Computed values

- MgBi2 in P4/nmm: r2SCAN+rVV10 single-layer strain on separation from the parent crystal -5.6 %, basal spacing of the crystal 8.73 Å, closest interlayer contact distance 3.42 Å
- monoclinic Sr4BaO5 in C2/m, neutral Va(O) center, O-rich growth conditions, 2c site at fractional coordinates (0, 0, 0.5): r²SCAN formation enthalpy 6.78 eV
- (1-11) triclinic Mn4CaSi5O15 surface in P-1, terminated by O over Mn (out of MnSiO2), O (out of MnO), Mn (out of MnO), SiO2 (out of MnSiO2), O and O: r2SCAN+U outward displacement of the outermost O atoms relative to the slab centre -0.12 Å
- anatase TiO2, Mg(Ti)–N(O): r²SCAN metastable (-2/-3) charge transition level above the VBM 1.42 eV
- quartz (SiO2) in P3221, S(O)–Cu(i): HSE (remark: the host may rearrange around S_O–Cu_i(-1)) total spin moment for q = -1 0 μB
- GeS2 in I-42d, O on S's site: r2SCAN with HSE06 band edges (remark: further charges may be stable) unpaired-electron count n_unp at a net charge of +1 1, unpaired-electron count n_unp at a net charge of 0 0.00
- (10-14) rhombohedral Ba2NCl surface in R-3m, terminated by Ba over NCl, from the bulk band edges: r2SCAN+rVV10 VBM depth below vacuum 2.42 eV
- (10-12) hexagonal Al12SrO19 surface in P63/mmc, terminated by O (out of AlO) over half a plane of Al, AlO, O, 3 Al, Al2O8, O, 5 O, Sr, Al (out of AlO) and Al3O2, from the bulk band edges: r²SCAN CBM depth below vacuum 0.92 eV